Simulation summary

We ran HSE06 on the Sc(Hf)–H(i) complex in HfZrO4 (Pc, No. 7) (ordered mixed crystal) (remark: shallow levels aren't counted) and found that its most positive stable net charge is 1 e and its lowest stable net charge is -2 e.